We ran PBEsol ΔSCF on r²SCAN+rVV10 geometries on a surface Rh atom (bonded to 9 Rh, and to C of the adsorbate; level with the adsorbate-free surface's top heavy atom; one of 6 alike) beside reacted InMe3 (split into CH3In (on Rh) and 2 × CH3 (on Rh)) on bare Rh(111) (coverage 1.01 per nm²) (remark: its lab check passed, but had no case like this; other products may be lower) and found that its binding energy Eb of the rhodium 3d5/2 level with respect to the Fermi energy after calibration to one experimental line is 306.97 eV and its Rh 3d5/2 chemical shift referenced to the substrate's own Rh 3d5/2 line is -0.25 eV.